CrP (Cmcm) / r2SCAN meta-GGA (remark: without LO-TO splitting) / highest zone-center phonon: 512 cm-1
Ag₄SiGeSe₆ (Cm) / r2SCAN meta-GGA / mean distance from Se to its nearest neighbour: 2.323 Å
Sn₂OH₂ (C2/m) / r2SCAN+rVV10 / formation energy: -0.31 eV/atom
W₂Ta₃ (R3̄m) / r2SCAN+SOC / volume: 17.1 Å³/atom
Ni₄AuPdRh₂Ge₄ (I4mm) / SOGGA / density of states within about 0.4 eV of the Fermi level: 0.308 states/eV per atom
SiBiS₃ (P3̄1m) / rVV10 (remark: without LO-TO splitting) / highest zone-center phonon: 556 cm-1
InHHfF₆ (P1) / r2SCAN meta-GGA / electron effective mass: 0.78 m_e
Os2Se5 (C2/m) / DFT (PBEsol) / bulk modulus: 45 GPa
MoCrTa₄Ti₄ (P1̄) / MACE-MPA-0 (machine-learned potential) / volume: 16.7 Å³/atom
GaAlN₂ (P3m1), 4/4 superlattice / HSE06+BSE / refractive index at 589 nm with excitons: 2.230
PbSrNa₂Cl₆ (R3) / rev-vdW-DF2 / calculated band gap: 4.30 eV
Ni₃CuMo₂Ti₆ (I4mm) / HSE06 hybrid DFT / calculated band gap: 0.00 eV